{"formula": "amorphous SiO2 with 4.1 × 10¹⁴ OH groups/cm²", "case": "reaction O-H* + O-Mg(EtCp)* → (O)2Mg* + EtCpH (later ligand exchange; following O-H* + Mg(EtCp)2 → O-Mg(EtCp)* + EtCpH; the grafted Mg is bonded to one O and one OH of the surface), 1.45 nm² cell", "xc": "r2SCAN+rVV10", "remark": "one patch of a glass that a learned potential made", "zero-point correction to the activation barrier (from the start of the path) [eV]": -0.12, "zero-point correction to the reaction energy (to the separated products) [eV]": -0.02}